DFT-HSE06 run on Ti2W2AlC3 in P-6m2, N substituting for C (next to 6 Ti), 5.56% N finished: DOS near EF (about ±0.4 eV) = 0.360 states/eV per atom
GAM run on N5Nb2TiZr2 in I4mm, tetragonal, substitutional oxygen on the nitrogen site (O_N) (next to 2 Nb and 4 Zr), 1 in 25 finished: DOS near EF (about ±0.4 eV) = 0.357 states/eV per atom
r2SCAN+rVV10 run on Mo3Te8V in Pmm2, orthorhombic, neutral missing tellurium atom (Va_Te) (site 3 of 4), 24-atom cell (remark: doubtful) finished: DOS near EF (about ±0.4 eV) = 0.313 states/eV per atom, spin polarization near EF = -2.74 %, total magnetic moment per cell = 1.136 μ_B, highest spin magnetic moment among all atomic sites = 1.678 μ_B
SCAN run on Ge3Ni2Ta in P4/mmm, tetragonal finished: DOS near EF (about ±0.4 eV) = 0.583 states/eV per atom